Crystal  Space group  System  Method  Remark  Result
Co  P63/mmc  cleavage through a sheet of Cu on Co sites in the (0001) plane, 4.78 Cu per nm² or 1 per 4 primitive cells of the plane, neutral cell, cut between atomic planes 1.98 Å apart  PBEsol  -  maximum atomic moment m_max at a rigid cleavage opening of 0.25 Å 1.70 Bohr magnetons; maximum atomic moment m_max at a rigid cleavage opening of 0.45 Å 1.73 Bohr magnetons; maximum atomic moment m_max at a rigid cleavage opening of 0.53 Å 1.73 Bohr magnetons; maximum atomic moment m_max at a rigid cleavage opening of 0.65 Å 1.74 Bohr magnetons; maximum atomic moment m_max at a rigid cleavage opening of 0.9 Å 1.76 Bohr magnetons; maximum atomic moment m_max at a rigid cleavage opening of 1.4 Å 1.76 Bohr magnetons
Ru  P63/mmc  free-standing 2.35 nm thick (10-10) film, 20 atomic layers, both faces Ru-terminated and cut 0.78 Å above the next layer  PBEsol on rescaled r²SCAN geometries  functionals differ widely on its moments  largest local magnetic moment on any atom 0.16 Bohr magnetons; lowest site magnetic moment (largest moment taken as positive) -0.16 Bohr magnetons; summed site magnetic moments Σm_i per 20-atom cell 0.00 Bohr magnetons